formula; system; functional; remark; result
amorphous In-Ga-Zn oxide (In:Ga:Zn = 10:1:1); "O atom (bonded to 3 In and 1 Zn; 2.91 Å from the defect) at interstitial H (charge +1; as a hydroxyl; nearest metals In at 2.6 Å, In at 2.6 Å, Ga at 2.7 Å, In at 3.1 Å and Zn at 3.2 Å)"; LAK on r2SCAN geometries; "such values missed their lab check; a learned potential made the glass; the sign means little, as η is near 1"; quadrupole coupling C_Q of ¹⁷O 1.48 MHz
amorphous In-Ga-Zn-O (In:Ga:Zn = 2:2:1); O atom (bonded to 3 In and 1 Ga at 1.87 to 2.41 Å), defect-free, quenched sample 8; HSE06 on r2SCAN geometries; "such values missed their lab check; a learned potential made the glass"; quadrupole coupling C_Q of ¹⁷O 2.60 MHz
low-density a-InGaZnO₄ (ρ = 5.53 g/cm³); "O atom (bonded to 2 In, 1 Ga and 1 Zn; to 1 In, 1 Ga and 1 Zn without the defect; 3.76 Å from the defect) at interstitial H (charge +1; as a hydroxyl; nearest metals Ga at 2.5 Å, In at 2.7 Å, In at 2.7 Å, In at 2.8 Å and Zn at 3.1 Å)"; r2SCAN meta-GGA; "such values missed their lab check; a learned potential made the glass"; "quadrupole coupling C_Q of ¹⁷O 4.53 MHz; field-gradient asymmetry η 0.42"
amorphous In-Ga-Zn-O (In:Ga:Zn = 1:3:2); "O atom (bonded to 1 In and 2 Ga; 3.02 Å from the defect) at interstitial H (charge -1; as H on metal; nearest metals Ga at 1.6 Å, Ga at 2.5 Å, Zn at 2.8 Å, Zn at 2.9 Å and Zn at 3.4 Å)"; r2SCAN meta-GGA; "such values missed their lab check; a learned potential made the glass; usually not the lowest form at this charge; includes a lasting rearrangement of the glass"; "quadrupole coupling C_Q of ¹⁷O 5.89 MHz; field-gradient asymmetry η 0.15"
amorphous In-Ga-Zn-O (In:Ga:Zn = 5:1:3); "O atom (bonded to 3 In and 1 Zn; 3.60 Å from the defect) at interstitial H (charge -1; as a hydroxyl; nearest metals Zn at 2.6 Å, In at 2.6 Å, Zn at 3.0 Å, In at 3.0 Å and In at 3.2 Å)"; r2SCAN meta-GGA; "such values missed their lab check; a learned potential made the glass; it may ionize in a larger cell; metals trap two of the electrons, and in HSE06 such forms are almost never as stable as charge +1; includes a lasting rearrangement of the glass"; "quadrupole coupling C_Q of ¹⁷O 2.50 MHz; field-gradient asymmetry η 0.59"
amorphous In-Ga-Zn-O (In:Ga:Zn = 4:2:3); O atom (bonded to 1 In, 1 Ga and 2 Zn at 1.86 to 2.24 Å), defect-free, quenched sample 2; HSE06 on r2SCAN geometries; "such values missed their lab check; a learned potential made the glass"; quadrupole coupling C_Q of ¹⁷O 3.80 MHz
amorphous In-Ga-Zn-O (In:Ga:Zn = 1:3:6); "O atom (bonded to 1 Ga and 3 Zn; 3.95 Å from the defect) at interstitial H (charge +1; as a hydroxyl; nearest metals Zn at 2.4 Å, Zn at 2.5 Å, Zn at 2.7 Å, Ga at 2.9 Å and In at 2.9 Å)"; r2SCAN meta-GGA; "such values missed their lab check; a learned potential made the glass"; "quadrupole coupling C_Q of ¹⁷O 3.27 MHz; field-gradient asymmetry η 0.47"
amorphous In-Ga-Zn-O (In:Ga:Zn = 1:1:4); "O atom (bonded to 4 Zn; 3.64 Å from the defect) at an O vacancy holding one H (charge +1; as H on metal; the missing O was bonded to 1 Ga and 2 Zn; nearest metals Zn at 1.9 Å, Ga at 1.9 Å, Zn at 2.3 Å, Zn at 3.5 Å and In at 3.6 Å)"; HSE06 on r2SCAN geometries; "such values missed their lab check; a learned potential made the glass; the sign means little, as η is near 1"; quadrupole coupling C_Q of ¹⁷O 2.34 MHz
amorphous In-Zn mixed oxide with a molar In-to-Zn ratio of 1:5; "O atom (bonded to 1 In and 3 Zn; 3.79 Å from the defect) at an O vacancy holding two H (charge 0; as two H on metals; the missing O was bonded to 1 In and 3 Zn; nearest metals Zn at 2.0 Å, Zn at 2.1 Å, In at 2.4 Å, Zn at 2.6 Å and Zn at 2.6 Å)"; HSE06 on r2SCAN geometries; "such values missed their lab check; a learned potential made the glass"; quadrupole coupling C_Q of ¹⁷O -2.46 MHz
amorphous In-Ga mixed oxide with a molar In-to-Ga ratio of 1:1; O atom (bonded to 1 In and 2 Ga at 1.78 to 2.11 Å), defect-free, quenched sample 3; r2SCAN with semicore states; "such values missed their lab check; a learned potential made the glass"; quadrupole coupling C_Q of ¹⁷O 3.91 MHz
amorphous In2O3; "O atom (bonded to 3 In; 3.85 Å from the defect) at an O vacancy holding one H (charge +1; as H on metal; the missing O was bonded to 3 In; nearest metals In at 1.9 Å, In at 2.0 Å, In at 2.9 Å, In at 3.6 Å and In at 3.7 Å)"; HSE06 on r2SCAN geometries; "such values missed their lab check; a learned potential made the glass"; quadrupole coupling C_Q of ¹⁷O 5.24 MHz
amorphous In-Zn oxide (In:Zn = 1:3); "O atom (bonded to 4 Zn; to 3 Zn without the defect; 3.79 Å from the defect) at interstitial H (charge +1; as a hydroxyl; nearest metals Zn at 2.4 Å, Zn at 2.5 Å, Zn at 2.6 Å, In at 2.7 Å and Zn at 2.8 Å)"; LAK on r2SCAN geometries; "such values missed their lab check; a learned potential made the glass; includes a lasting rearrangement of the glass"; quadrupole coupling C_Q of ¹⁷O 4.09 MHz
Ga₂O₃ (amorphous); O atom (bonded to 3 Ga at 1.87 to 1.97 Å) (the highest in coupling of 3 such), defect-free, quenched sample 2; r2SCAN meta-GGA; "such values missed their lab check; a learned potential made the glass"; "quadrupole coupling C_Q of ¹⁷O 6.02 MHz; field-gradient asymmetry η 0.53"
amorphous In-Zn mixed oxide with a molar In-to-Zn ratio of 1:1; "O atom (bonded to 3 In and 1 Zn; 2.90 Å from the defect) at an O vacancy holding two H (charge +2; as one H on metal and a hydroxyl; the missing O was bonded to 3 In and 1 Zn; nearest metals Zn at 1.9 Å, In at 2.2 Å, In at 2.2 Å, In at 2.7 Å and Zn at 3.3 Å)"; LAK on r2SCAN geometries; "such values missed their lab check; a learned potential made the glass; the structure isn't a minimum in HSE06"; quadrupole coupling C_Q of ¹⁷O 3.44 MHz
amorphous In-Ga-Zn-O (In:Ga:Zn = 4:1:1); "O atom (bonded to 2 In and 1 Ga; to 3 In and 1 Ga without the defect; 3.64 Å from the defect) at interstitial H (charge -1; as a hydroxyl; nearest metals In at 2.3 Å, Zn at 2.4 Å, In at 2.5 Å, Zn at 2.5 Å and In at 2.7 Å)"; r2SCAN meta-GGA; "such values missed their lab check; a learned potential made the glass; it may ionize in a larger cell; metals trap two of the electrons, and in HSE06 such forms are almost never as stable as charge +1"; "quadrupole coupling C_Q of ¹⁷O 4.81 MHz; field-gradient asymmetry η 0.76"
amorphous Ga-Zn oxide (Ga:Zn = 2:1); "O atom (bonded to 1 Ga and 2 Zn; 2.65 Å from the defect) at interstitial H (charge -1; as H on metal; nearest metals Ga at 1.6 Å, Ga at 2.1 Å, Ga at 2.9 Å, Zn at 3.1 Å and Zn at 3.2 Å)"; LAK on r2SCAN geometries; "such values missed their lab check; a learned potential made the glass; usually not the lowest form at this charge; includes a lasting rearrangement of the glass; the sign means little, as η is near 1"; quadrupole coupling C_Q of ¹⁷O -4.29 MHz